Task: estimate the HSE06 result for WPt5 in P-62m (+3% uniaxial strain along [1-100]).
Answer: density of states within about 0.2 eV of the Fermi level 0.780 states/eV per atom, energy relative to the unstrained cell 9.062 meV/atom and uniaxial stress, positive in tension 5.718 GPa